Calculated properties

[TM] rhombohedral In1 S2 Te1(11-20) surface (space group R-3m, rhombohedral), 13.2 Å film (remark: doubtful: it includes the strain energy of another functional's geometry): surface energy = 0.43 J/m²
[r2SCAN+SOC] Ni4Au2Si7 (space group C2/m), (001) surface, 22.4 Å film (remark: doubtful: it includes the strain energy of another functional's geometry): surface energy = 1.97 J/m²